Calculated properties

According to r2SCAN+rVV10, Y2NiN2 [I4/mmm] has a density of states within about 0.2 eV of the Fermi level of 0.180 states/eV per atom.